Computed values

low-density non-crystalline InGaZnO$_4$ (mass density 5.53 g/cm³), O atom (bonded to 2 In and 2 Zn; 2.72 Å from the defect) at interstitial H (charge -1; as H on metal; nearest metals Zn at 1.6 Å, Zn at 1.7 Å, Zn at 2.9 Å, Zn at 3.1 Å and In at 3.3 Å) by DFT-r2SCAN (remark: such values missed their lab check; a learned potential made the glass; usually not the lowest form at this charge) → quadrupole coupling C_Q of ¹⁷O -2.39 MHz, field-gradient asymmetry η 0.63
gas-phase dissociation Zr(iPr)Cl3 → ZrCl3 + iPr by ωB97M-V//ωB97X-D3(BJ) (remark: not checked against measurements) → bond dissociation energy at 0 K 2.65 eV
pair of neutral H and W atoms in vacuum, lowest-energy electronic solution found, vs. two non-interacting atoms by scalar-relativistic MP2 (remark: not checked against measurements; lacks spin-orbit coupling, which matters here) → interaction energy (1.1 Å apart) 3.568 eV, interaction energy (1.2 Å apart) 0.908 eV, interaction energy (1.3 Å apart) -0.770 eV, interaction energy (1.4 Å apart) -1.787 eV
MoAl$_3$ [C2/m, monoclinic] by rev-vdW-DF2 → harmonic enthalpy of formation at 298 K -0.303 eV/atom